[r²SCAN+U] Fr2BiCu3F11 (space group Cm): calculated minimum direct band gap = 2.58 eV
[r²SCAN] manganese orthosilicate (space group Fddd): highest magnetic moment on any atom = 4.08 Bohr magnetons, magnetization = 0.00 T, FM stabilisation energy against the most favourable competing order = -58 meV per magnetic atom; vs measured: Mn2SiO4 (tephroite, Pnma): ordered moment = 2.56 μB (single crystal, for Mn, 20 K, M1 site, antiferromagnetic component, in applied magnetic field, polarized neutron diffraction)
[r²SCAN] TiPtCu2 (space group P42/mnm): mean atomic volume = 13.5 Å3/atom
[r²SCAN] K2FeCrV2O9 (space group P21/m): mean atomic volume = 17.7 Å3/atom
[r²SCAN, harmonic] CsCuHfS3 (space group Cmcm): r2SCAN wavenumber of the lowest Γ-point optical phonon (negative when imaginary) = 46 cm^-1, highest q = 0 phonon frequency from the analytic part of the r2SCAN dynamical matrix = 346 cm^-1, r2SCAN minimum phonon frequency ω_min over cell-doubling modes (< 0 if imaginary) = 28 cm^-1, most negative vibrational frequency with the r2SCAN meta-GGA (0 if all frequencies are real) = 0 cm^-1, highest r2SCAN phonon frequency = 346 cm^-1, average phonon frequency (r2SCAN) = 175 cm^-1
[r²SCAN] Zr5O3 (space group I4/mmm): theoretical density = 7.04 g/cm^3, E_hull (compound itself excluded from the hull) = 284 meV/atom, cohesive energy = 6.55 eV per atom, Fermi-level density of states = 0.65 per eV per atom
[r²SCAN+rVV10] BiGaO2(CO3) (space group Pbcm): calculated minimum direct band gap = 2.93 eV
[r²SCAN+rVV10] RhNb2O7 (space group C2/c): highest magnetic moment on any atom = 0.33 Bohr magnetons, magnetization = 0.00 T, absolute spin polarisation at the Fermi level = 0.00 %, FM stabilisation energy against the most favourable competing order = -5 meV per magnetic atom
[r²SCAN] Zn3AlCrN4 (space group P1): theoretical density = 5.26 g/cm^3, E_hull (compound itself excluded from the hull) = 61 meV/atom, Fermi-level density of states = 0.09 per eV per atom
[r²SCAN+rVV10] SrBr2Cl4 (space group Cmce): magnetization M = 0.00 μB per atom
[r²SCAN] CaTiC (space group P4/nmm): formation energy from the elements = -0.62 eV per atom
[HSEsol] CsLi3TiS4 (space group P-43m): calculated minimum direct band gap = 4.25 eV, calculated fundamental gap including spin–orbit effects = 3.91 eV, theoretical density = 2.23 g/cm^3, E_hull (compound itself excluded from the hull) = 57 meV/atom
[r²SCAN] Rb2CoO3 (space group Cmce): mean atomic volume = 18.9 Å3/atom
[r²SCAN+rVV10] OsSb2O7 (space group Pnma): theoretical density = 8.04 g/cm^3, E_hull (compound itself excluded from the hull) = 17 meV/atom, cohesive energy = 4.78 eV per atom
[r²SCANh] BaVO3 (space group I4/mmm): mean atomic volume = 12.3 Å3/atom
[r²SCAN+D4] Nb2VS9(001) surface (space group P2_1/m): E_surf = 0.14 J m-2